the reaction CH3I* → CH3* + I* on Ni(111) by optB88-vdW//rev-vdW-DF2 (remark: the same calculation in rev-vdW-DF2 missed its lab check) => forward barrier E<sub>a</sub>,fwd, referenced to the adsorbed reactant 0.51 eV, apparent activation barrier, referenced to the gas-phase reactant -0.45 eV